DFT results

Cu4/Ta(110), most favorable adsorption geometry found, cluster unreacted with the surface | PBEsol (remark: the same calculation in r2SCAN+rVV10 missed its lab check) | energy gain per atom on clustering of isolated adatoms (positive if clustering is favorable) 0.12 eV | dissociation energy for loss of one atom as an isolated adatom 0.16 eV | E$_{f}$/atom, referenced to the bulk metal -0.03 eV | binding energy per atom relative to free atoms (positive = bound) 4.11 eV | fragmentation energy, N → 2 + 2 atoms, both fragments adsorbed 0.20 eV
monoclinic (P21/c) ZrO2 with Sn on 25% of the cation sites, stress-free, one quasi-random Zr24Sn8O64 cell | HSE06 | one third of the trace of the static dielectric tensor at fixed strain 19.7 | smallest principal value of ε$_{r}$^S (static) 15.4 | ε$_{2}$^S (static, ε$_{1}$^S ≤ ε$_{2}$^S ≤ ε$_{3}$^S, principal values) 19.8 | greatest principal value of the static relative permittivity tensor at zero strain change 23.7
low-density a-InGaZnO$_{4}$ (ρ = 5.24 g/cm³), O atom (bonded to 1 In and 2 Ga; 3.10 Å from the defect) at an O vacancy (charge 0; the missing O was bonded to 2 Ga and 1 Zn; nearest metals Ga at 1.5 Å, Ga at 1.6 Å, Zn at 1.9 Å, Zn at 3.1 Å and Ga at 3.7 Å) | HSE06 on r2SCAN geometries (remark: such values missed their lab check; a learned potential made the glass) | ¹⁷O NMR quadrupolar coupling parameter C_Q 6.17 MHz
electron ionization of gaseous CoO(OH) with neutral loss of CoO to leave OH⁺ and 2 free electrons | PBE0-D3(BJ)//ωB97X-D3(BJ) (remark: not checked against measurements) | 0 K thermochemical threshold energy 16.88 eV
hydroxylated wurtzite ZnO(0001) (5.6 bridging OH/nm²) following adsorption of 5.5 HCl/nm², removal of one surface atom as H2O(g), periodic surface cell, 1.08 nm² in area | RPBE//r2SCAN+rVV10 (remark: not checked against measurements; a rebuilt layer, which a real surface needn't reach; an upper bound; the polar slab has an unscreened field) | ΔE$_{removal}$ at the most favorable site found, with any ligands drawn from the surface 0.38 eV
substitutional B at the Ta site 0.8 Å below the Si-terminated TaSi$_{2}$(10$\bar{1}$2) surface, optimized geometry has B off its nominal site | RPBE on rescaled rev-vdW-DF2 geometries (remark: the same calculation in rev-vdW-DF2 missed its lab check on pure metals; a host atom moved far off its site; metastable, as the impurity lies lower away from the site) | E$_{form}$(B_Ta) with respect to BH$_{3}$(g) − 3/2 H$_{2}$(g) and solid Ta 2.29 eV
reaction Mo(acac)* → Mo(CH3C(O)CHC(CH2)O)* + H* on Mo(111), acac: acetylacetonate | r2SCAN+rVV10//rev-vdW-DF2 (remark: the same calculation in rev-vdW-DF2 missed its lab check) | barrier height from the adsorbed reactant to the transition state 0.44 eV
InAs in #216, 1/2[1$\bar{1}$0](111) slip, shuffle plane, n-type with a carrier density of 2×10²⁰ cm⁻³ | r²SCAN (remark: not checked against measurements) | unstable stacking energy, atoms relaxed only perpendicular to the fault plane 847 mJ/m² | normalised shear displacement at the peak of the γ-line, out-of-plane relaxation only 0.5 | theoretical shear strength from the maximum slope of the γ-surface slip path, with relaxation only perpendicular to the slip plane 6.57 GPa
amorphous SiO$_{2}$ with 4.1 OH/nm², dimethylbis(methylcyclopentadienyl)hafnium adsorbed, 1.45 nm² of surface per supercell | r2SCAN+rVV10 (remark: one patch of a glass that a learned potential made; the slab has a lower form) | closest C···H contact, C of the molecule to H of the surface 1.96 angstrom | Bader net charge of the adsorbate 0.07 e
P21/c-phase HfO$_{2}$ with 6.25% Si on cation sites, the dopants filling adjacent cation planes in turn, with the plane normal along the polar phase's b axis, σ = 0, Hf$_{30}$Si$_{2}$O$_{64}$ supercell | PBEsol (remark: not checked against measurements) | min(a$_{pc}$, b$_{pc}$, c$_{pc}$) 5.077 angstrom | intermediate pseudo-cubic cell parameter 5.120 angstrom | longest pseudocubic lattice parameter 5.308 angstrom
the gas-phase ion-pair formation e⁻ + InMe2(GeH3) → InMe(GeH3)⁺ + CH3⁻ + e⁻ | r2SCAN-D4//ωB97X-D3(BJ) (remark: not checked against measurements) | 0 K thermochemical threshold energy 8.54 eV
amorphous 1:1:2 indium-gallium-zinc oxide, O atom (neighbours Ga at 1.92 Å (which has 5 O), Zn at 2.04 Å (4 O), Zn at 2.14 Å (4 O), In at 2.19 Å (6 O); 2.29 Å from the defect) at an O vacancy holding one H (charge +1; as H on metal; the missing O was bonded to 1 In, 1 Ga and 2 Zn; nearest metals Zn at 1.6 Å, In at 2.0 Å, Ga at 2.5 Å, Zn at 3.1 Å and Zn at 3.3 Å) | r2SCAN ΔSCF (remark: not checked against measurements; a learned potential made the glass; includes a lasting rearrangement of the glass; without the cell's charged background, about 0.2 eV higher per unit of positive charge) | O 1s core-level binding energy shift relative to the O average in the defect-free film -0.03 eV
dissociation of SiFClBrI into SiClBrI and F in the gas phase | r2SCAN-D4//ωB97X-D3(BJ) (remark: not checked against measurements) | bond strength (BDE, 0 K) 6.21 eV
ceria (CeO2) in Fm-3m, F on O's site | r2SCAN with HSE06 band edges + a polaron self-interaction correction (remark: r2SCAN misplaces the host's 4f levels; the host's gap may be too narrow; this method missed its lab check) | E(+/0) - E$_{VBM}$ 3.17 eV | donor ionization energy (+/0) 0.45 eV
amorphous gallium-zinc oxide (1:1 Ga:Zn), Zn atom (bonded to 3 O and 1 H; to 4 O without the defect; 1.70 Å from the defect) at an O vacancy holding one H (charge -1; as H on metal; the missing O was bonded to 2 Ga and 2 Zn; nearest metals Zn at 1.9 Å, Ga at 2.1 Å, Ga at 2.1 Å, Zn at 2.2 Å and Zn at 3.2 Å) | r²SCAN (remark: not checked against measurements; a learned potential made the glass; metals trap two of the electrons, and in HSE06 such forms are almost never as stable as charge +1; without the cell's charged background, about 0.2 eV higher per unit of positive charge; with the core hole its sign may differ) | Zn 1s binding energy shift without final-state effects, relative to the Zn average in the defect-free film 0.61 eV | initial-state zinc 1s core-electron binding energy minus that of the same atom without the defect 0.31 eV
gas-phase dissociative ionization e⁻ + Si(NH2)(OMe)3 → Si(NH2)(OMe)2⁺ + OCH3 + 2 e⁻ | PBE0-D3(BJ)//ωB97X-D3(BJ) (remark: not checked against measurements) | 0 K thermochemical threshold energy 10.88 eV
extra copper atom in amorphous SiOₓ where x = 1.75, q = +1, mean over supercells | PBEsol on r2SCAN geometries (remark: not checked against measurements; the glass is a bond-switching model) | energy barrier to migrate 10 Å from the most stable site 0.79 eV
SiO$_{2}$ on (001)-oriented Si (structure model 2), Si dangling bond (backed by three Si, a model of the Pb1 centre) near the interface, 1.1 Å into the Si from interface 2, total charge +1, reaction: Si-H + H on an anion → bare Si + H2 | HSE06 (remark: one path at one site in one model; the H2 is bound to the site; this method missed its lab check) | energy barrier from the initial state to the transition state 0.63 eV | energy of the transition state relative to the final state 0.36 eV | reaction energy ΔE$_{r}$ (E$_{FS}$ − E$_{IS}$) 0.27 eV
the reaction HCl* → Cl* + H* on Si/Ti-terminated C54-TiSi2(131) (axes a < b < c) | harmonic transition-state theory on rev-vdW-DF2 (remark: this method missed its lab check on barriers; probably too high; no saddle, as the path falls straight to the products; a reactant or product has no intact minimum) | log10 of the reverse rate constant in s⁻¹ at 300 °C, per site at unit coverages 0.4
In4/Ru(0001), most stable isomer not lying flat on the surface | r2SCAN+rVV10 (remark: the program warned about an electronic state) | shortest In-In bond length in the cluster 2.87 angstrom | shortest bond length to surface Ru 2.59 angstrom | net Bader charge of the cluster 0.89 e | sum of the Hirshfeld spin moments of the cluster atoms 0.0 Bohr magnetons | binding energy of the cluster to the surface, relative to the free cluster in the same frozen geometry (positive if bound) 8.61 eV
NiAl in Pm-3m, Ti-C pair (Ti on Al's site and C off-centre on a vacant Ni site), CsCl type structure, 108-site supercell | RPBE on rescaled r2SCAN geometries (remark: not checked against measurements; the lone C has another site of nearly the same energy; may include binding to the vacancy beside C) | maximum binding energy among the configurations examined (attraction positive) 0.832 eV
β-Si$_{3}$N$_{4}$, defect pair of antisite Si on the N sublattice and a vacant N site, charge -1, spin 1/2, on the N site with 3 Si at a mean 1.74 Å and the N site with 3 Si at a mean 1.74 Å, about C1 symmetry, nucleus: N with 3 Si at 1.71 to 1.77 Å, 4.65 Å from the atom with the most spin | HSE06 (remark: this charge is never the stable one) | p-orbital spin population in the atom's PAW sphere 0.024 electrons
Ti(NH$_{3}$)I$_{3}$(ads) on TiN(100) with N/Ti termination | RPBE//rev-vdW-DF2 (remark: the same calculation in rev-vdW-DF2 missed its lab check) | reaction energy to form it from solid titanium and gaseous HI, NH$_{3}$ and H$_{2}$ -4.92 eV
amorphous In-Ga-Zn oxide (In:Ga:Zn = 3:1:2), O atom (neighbours Zn at 1.91 Å (which has 4 O), In at 2.04 Å (5 O), In at 2.11 Å (5 O)), defect-free, quenched sample 5 | LAK ΔSCF on r2SCAN geometries (remark: not checked against measurements; a learned potential made the glass) | O 1s core-level binding energy shift relative to the O average in the defect-free film -0.41 eV